Calculated properties

r2SCAN on r2SCAN+rVV10 geometries gives a free-standing (011) film of 8 cation layers cut from polar orthorhombic (Pca21) ZrO2 (polar axis c, with 5 H2O taken up on each face per 38 Å² cell) (remark: not checked against measurements; some molecules are loosely bound and turn easily; sensitive to the arrangement of H) a vacuum level (VL) offset of the +P face with respect to the −P face of -2.07 eV.
r2SCAN on r2SCAN+rVV10 geometries gives a freestanding Hf0.5Zr0.5O2 membrane with (011) faces and 8 cation layers, derived from the polar oIII polymorph (Pca2_1) (polar axis c, Hf and Zr in alternate planes, at +1.5% biaxial strain, with 1 × (OH⁻ added on the positive face and H⁺ added on the negative face) per 39 Å² cell) (remark: not checked against measurements; sensitive to the arrangement of H) a vacuum level (VL) offset of the +P face with respect to the −P face of 1.46 eV.
r2SCAN+rVV10 gives a freestanding HfO2 membrane with (101) faces and 8 cation layers, derived from the polar oIII polymorph (Pca2_1) (polar direction c, 36 Å² surface cell with 2 F⁻ attached to the positive face and 2 O exchanged for F on the negative face) (remark: not checked against measurements; it may have no barrier to the lower form; only metastable) a vacuum level (VL) offset of the +P face with respect to the −P face of 0.46 eV and a change in ionization potential relative to the bare film (from the bulk VBM, averaged over both surfaces) of 0.38 eV.